Computed values

* RuPtNi₂Ge₄ [#6]: DFT-PBEsol mean distance from Ge to its 6 nearest neighbours 2.481 Å
* LaHO₂ [#11]: DFT (r2SCAN) mean distance from La to its 7 nearest neighbours 2.498 Å
* indium monotelluride, two-dimensional crystal, bilayer, 180° twist, Te on top of Te: DFT-PBEsol calculated smallest direct gap 1.262 eV
* Fe₂CoRhN [#123], 1/1 superlattice: DFT-PBE density of states within about 0.4 eV of the Fermi level 1.030 states/eV per atom, spin polarisation near the Fermi level -30.87 %, largest spin moment on one atom 2.501 μB
* BiSbSTe₂, two-dimensional crystal, bilayer, 0° twist, Te atop Te: PBE+D3(BJ) calculated smallest direct gap 0.473 eV
* RbNaLi₂Se₄ [#187], 3/3 superlattice: DFT-PBEsol (remark: doubtful) hole mass (harmonic mean over directions) 1.018 m_e
* Sn2Ge2SSeTe2 [Pm], 2 + 2 superlattice: DFT (LDA) (remark: doubtful: the gap is so narrow that the bands may be inverted) hole mass (harmonic mean over directions) 0.208 m_e
* InGaS₂, two-dimensional crystal, bilayer, 180° twist, S above a hollow site: LDA (VWN) calculated smallest direct gap 1.332 eV
* Al₂SbAs [#115], 1/1 superlattice: MS2 elastic Debye temperature 342.6 K
* WAs [#186]: MACE-MPA-0 (machine-learned potential) formation energy 0.4 eV/atom
* BiSbSe₃, two-dimensional crystal, double layer, interlayer rotation 180°, Se at the Sb top site: MS2 (remark: doubtful) electron affinity 4.9 eV
* zirconium disulfide, two-dimensional crystal, bilayer, parallel stacking, S above subsurface S: DFT-PBE electron affinity 5.5 eV
* Ta₂ZrNbSi₃Ge [#6], 1/1 superlattice: DFT-PBEsol density of states within about 0.4 eV of the Fermi level 0.493 states/eV per atom
* CeYCu₂Zn₂P₄ [#7], 2/2 superlattice: DFT-PBE density 5.541 g/cm³, mean distance to the nearest neighbour 2.483 Å, lattice constant a 6.615 Å, lattice constant b 7.992 Å, lattice constant c 6.925 Å, β of the conventional cell 90.06 °
* Ni₂GeSi [#26]: DFT (r2SCAN) (remark: doubtful: it includes the strain energy of another functional's geometry) formation energy -0.3 eV/atom
* hexagonal-diamond germanium: SCAN calculated band gap 0.0 eV
* Mo₂W₂S₄Se₃Te [#6], 1/1 superlattice: GFN1-xTB (tight binding) (remark: doubtful: it relaxed to a cell whose proportions differ from the given one's by over 8%) hole mass (harmonic mean over directions) 1.299 m_e, shear modulus (Hill average) 38.60 GPa, Young's modulus (Hill average) 95.37 GPa, highest zone-centre vibration of the computed cell 426.4 cm⁻¹, Poisson's ratio (Hill average) 0.235
* Zn₂GeSe₂S₂ [#111], 2/2 superlattice: DFT (LDA) volume 21 Å³/atom
* RuPd [#166], 1/1 superlattice: DFT-PBE resistivity times mean free path, ρλ (along c) 4.583 10⁻¹⁶ Ω m²
* Ti2AlSb [Pmmm]: PET-OMat-S (machine-learned potential) shear modulus (Hill average) 37.25 GPa, Young's modulus (Hill average) 99.78 GPa, highest zone-centre vibration of the computed cell 297.0 cm⁻¹, Poisson's ratio (Hill average) 0.340, longitudinal speed of sound in a polycrystal 5.191 km/s, transverse speed of sound in a polycrystal 2.559 km/s
* NbSe2, sheet, two layers, parallel, Se over Se: PBE+D3(BJ) work function 5.5 eV
* Ir₂Cu₃Ni₃ [#10], 1/1 superlattice: DFT-PBE density of states within about 0.4 eV of the Fermi level 1.244 states/eV per atom
* Sb₂Se₂Te, two-dimensional crystal, two monolayers in the same orientation, selenium above tellurium: HSE06@PBE calculated band gap 0.6 eV
* AlGaN2 [Pca21], 2 + 2 superlattice: DFT-PBE mean distance from Al to its 4 nearest neighbours 1.908 Å
* lead selenide, two-dimensional crystal, two monolayers in the same orientation, lead above selenium: DFT (r2SCAN) (remark: doubtful) electron affinity 5.9 eV
* PbSnSTe [Pmm2]: MACE-MPA-0 (machine-learned potential) volume 32 Å³/atom
* zinc-blende aluminum nitride: DFT-PBEsol (remark: doubtful) hole mass (harmonic mean over directions) 0.652 m_e
* InGa₂PSb₂ [#156]: PET-MAD-S 1.6 (machine-learned potential) volume 28 Å³/atom
* Ag4CoCuSn2 [Pm], 2 + 2 superlattice: DFT (LDA) (remark: doubtful: it includes the strain energy of another functional's geometry) formation energy 0.1 eV/atom
* Pb₅SnSe₆ [#12]: DFT-PBEsol formation energy -0.5 eV/atom
* In₂AlGaN₄ [#8], 1/1 superlattice: DFT-PBEsol volume 13 Å³/atom
* HfZrW₂C₂ [#156], 2/2 superlattice: PET-MAD-S 1.6 (machine-learned potential) formation energy -0.5 eV/atom